Compound, Space group, System, Method, Remark, Angle at the fluorine atom between its bonds to Al and Ge [degrees]
diamond-cubic germanium, Fd3̄m, "pair made of fluorine in an interstitial position and substitutional aluminum, at the measured lattice, charge 0, C1 but nearly Cs symmetry, atom: the defect's F, with 1 Al and 1 Ge as neighbours", r2SCAN, the cell may be too small, 147